Computed values

We ran PBEsol ΔSCF on r²SCAN+rVV10 geometries on a surface Ta atom (bonded to 3 N, and to O and Mo of the adsorbate; level with the adsorbate-free surface's top heavy atom; one of 2 alike) beside reacted MoO2Cl2 (split into ClMo (on Ta), 2 × O (on Ta) and Cl (on Ta)) on bare θ-TaN(0001), ending in Ta (coverage 1.12 × 10¹⁴ cm⁻²) (remark: its lab check passed, but had no case like this; the surface is metastable, as it has a lower form; other products may be lower) and found that its Ta 4f7/2 relative binding energy (substrate line set to zero) is -0.68 eV.